Calculated properties

amorphous SiO2 with 4.1 OH/nm², band of the antisymmetric deformation of CH3 bonded to O (2 modes per cell) at the reacting site after the step O-H* + SiMe3(OMe) → O-SiMe2(OMe)* + CH4, supercell cross-section 1.5 nm² by DFT (PBEsol) (remark: such values missed their lab check in r2SCAN+rVV10; one small patch, and a learned potential made the glass; the product may have lower forms) → mean harmonic wavenumber weighted by IR intensity 1424 cm⁻¹